Calculated properties

Within r2SCAN, Ga3B2N5 (I-4m2) is found to have a calculated E_gap of 3.36 eV.
Within PBE+D3(BJ), tungsten disulfide (P6_3/mmc, no. 194) (+0.75% [1-100] uniaxial strain) is found to have a calculated E_gap of 0.89 eV. Experiment gives unstrained WS2 (P63/mmc) a band gap of 1.4 eV (bulk, indirect).
marshite (copper(I) iodide) was studied in PBE+D3(BJ), where its calculated E_gap equals 1.22 eV. As measured, CuI (F-43m) has a band gap of 3.1 eV (γ, direct).
Within LDA, Ni4InBi (P-6m2) is found to have a calculated E_gap of 0.00 eV.